DFT results

Formula & Space group & System & Functional & Remark & Result \\
\hline
P substituting for one Mo atom at a depth of 2.5 Å in Mo(111) & - & - & BEEF-vdW on rescaled rev-vdW-DF2 geometries & the same calculation in rev-vdW-DF2 missed its lab check on pure metals & formation energy of substitutional P at the Mo site relative to PH$_3$(g) − 3/2 H$_2$(g) and Mo(s) 0.18 eV; E$_{segr}$ from a like site at 5.2 Å depth to this site (negative if exothermic) -0.03 eV \\
cuprite Cu$_2$O & - & chlorine interstitial defect (Cl$_\text{i}$) & r2SCAN with HSE06 band edges & a lower state may be missing & most positive stable charge 0.00 e; lowest thermodynamically stable charge state -1 e \\
free pair of neutral phosphorus and iridium atoms & - & lowest-energy spin-unrestricted solution found & scalar-relativistic Hartree-Fock & unlike r2SCAN's & number of spin-up minus spin-down electrons with the atoms 1.2 Å apart 2; number of spin-up minus spin-down electrons with the atoms 1.8 Å apart 2; number of spin-up minus spin-down electrons with the atoms 2 Å apart 4 \\
WSi$_2$ & - & (3 2 -1) face, C11b structure, unreconstructed, vicinal to (110), lowest-energy edge termination in PBEsol at midway chemical potentials, whose least coordinated atom is Si with 5 neighbours, stoichiometric & r2SCAN+rVV10 on rescaled PBEsol geometries & not checked against measurements & work function 4.5 eV \\
extra Mo atom in amorphous SiO$_2$ with one OH group per six Si & - & for q = +2, averaged over cells with only the lowest-energy site of each counted & r2SCAN meta-GGA & the glass is a bond-switching model & q$_{Bader}$(Mo) 1.89 e; net spin magnetization 2.7 μB \\
amorphous Al2O3 with 7.2 OH per nm² & - & methoxytrimethylsilane adsorbed, 1.11 nm² cell, gas at 10 Pa & transition-state theory on r2SCAN+rVV10 & not checked against measurements; one patch of a glass that a learned potential made; the slab has a lower form & log₁₀ of the equilibrium fractional surface coverage of the undissociated molecule at 250 °C, reactions excluded -4.5 \\
adsorbate-free rutile-type SnO$_2$(110) & - & reaction Sn* + TiF4(g) → [1 Ti in Sn's place]* + SnF4(g) at a top Sn atom (originally bonded to 5 O), A = 1.29 nm² per surface cell & rev-vdW-DF2//r2SCAN+rVV10 & not checked against measurements; sensitive to the slab's thickness & ΔE$_{conv}$ 1.65 eV \\
amorphous form of Ga$_2$O$_3$ & - & Ga atom (bonded to 4 O; 3.84 Å from the defect) at an O vacancy holding one H (charge -1; as H on metal; the missing O was bonded to 3 Ga; nearest metals Ga at 1.1 Å, Ga at 1.6 Å, Ga at 2.5 Å, Ga at 3.1 Å and Ga at 3.4 Å) & HSE06 on r2SCAN geometries & such values missed their lab check; a learned potential made the glass; metals trap two of the electrons, and in HSE06 such forms are almost never as stable as charge +1 & ⁷¹Ga quadrupolar coupling constant C_Q -12.2 MHz \\
one Sc atom on free-standing monolayer 1H-WS2 with one S vacancy in the upper face & - & at the transition state for passing through & r2SCAN+rVV10 & - & height above the mid-plane of the sheet -0.59 Å; q$_{Bader}$(Sc) 1.47 e; Hirshfeld spin population of Sc, N↑ − N↓ 0.24 μB; net spin magnetization 1 μB; d$_{min}$(Sc–S) 2.28 Å; d$_{min}$(Sc–W) 2.49 Å \\
the gas-phase oxidative addition Rh(acac) + NH3 → RhH(acac)(NH2) & - & acac: acetylacetonate & transition-state theory with Eckart tunneling on PW6B95-D3(BJ)//ωB97X-D3(BJ) & the same calculation in ωB97M-V missed its lab check on rates; a ground state's spin is unsure; needs a change of spin, so may be far slower; may be far slower at low pressure & log10 k$_{HPL}$ (singlet pathway, T = 100 °C, k in cm³/molecule/s) -13.9; log10 k$_{HPL}$ (singlet pathway, T = 200 °C, k in cm³/molecule/s) -13.9; log10 k$_{HPL}$ (singlet pathway, T = 300 °C, k in cm³/molecule/s) -13.9; log10 k$_{HPL}$ (singlet pathway, T = 400 °C, k in cm³/molecule/s) -13.8 \\
amorphous HfO$_2$ surface with an OH density of 6.7 nm⁻² & - & HfCl4 adsorbed on a full inhibitor layer of bis(dimethylamino)dimethylsilane (bound by SiMe2(NMe2)2 + H* → SiC4H12N* + C2H7N; 1.7 per nm²), less one molecule per cell,, slab cell with a surface area of 1.19 nm² & transition-state theory on optB88-vdW//r2SCAN+rVV10 & not checked against measurements; one patch of a glass that a learned potential made; with estimated vibrations & Arrhenius E$_{des}$ for intact molecular desorption at 250 °C 2.08 eV; log10 of the rate constant for non-dissociative desorption in s⁻¹ at 150 °C -6.6; log10 of the rate constant for non-dissociative desorption in s⁻¹ at 250 °C -1.9; log10 of the rate constant for non-dissociative desorption in s⁻¹ at 350 °C 1.4 \\
alpha-quartz SiO$_2$ & P3$_2$21 & substitutional sulfur impurity at the oxygen site adjacent to a fluorine interstitial defect (S$_\text{O}$–F$_\text{i}$), charge +1, atom: S with 1 F at 1.63 Å and 2 Si at 2.22 to 2.23 Å, part of the defect & HSE06 ΔSCF on r2SCAN geometries & such values missed their lab check, which had only other elements & S 2p core-level binding energy shift relative to substitutional S on the O site in charge state 0 4.92 eV \\
O-deficient, Er-doped monoclinic HfO$_2$ (P21/c), 6.25% of cation sites holding Er and 1.56% of O sites empty for charge neutrality & - & Hf$_{30}$Er$_2$O$_{63}$ SQS supercell, one configuration, matched to the polar phase's (111) plane at 0% biaxial strain, own lowest-energy orientation & r2SCAN+rVV10 & the monoclinic phase is strongly distorted & effective coordination number of Er 6.5; mean bond length around Er 2.273 Å; effective coordination number of Hf 6.2; mean bond length around Hf 2.114 Å; effective coordination number of O 3.2; mean bond length around O 2.124 Å \\
CH$_3$Br adsorbate on the Si termination of TiSi(210) (axis convention b < c < a) & - & - & r2SCAN+rVV10//rev-vdW-DF2 & the same calculation in rev-vdW-DF2 missed its lab check & adsorption energy E$_{ads}$ (negative = bound) -0.84 eV; formation energy E$_f$ with respect to gaseous CH$_4$, HBr and H$_2$ 0.01 eV \\
rutile TiO2 & P42/mnm & Sn on Ti's site & HSE06 hybrid DFT & not converged with the cell's size; a charge may not be stable; the host's gap is unsure & (+1/+2) level relative to the valence band maximum 0.06 eV; (+1/+2) level's depth below the conduction band minimum 3.35 eV; (0/+1) level relative to the valence band maximum 0.16 eV; (0/+1) level's depth below the conduction band minimum 3.24 eV \\
free pair of neutral carbon and tungsten atoms & - & zero of energy at infinitely separated atoms, lowest electronic state obtained & scalar-relativistic CCSD(T) & not checked against measurements; lacks spin-orbit coupling, which matters here & interatomic potential at 1.4 Å -1.540 eV; interatomic potential at 1.5 Å -3.797 eV \\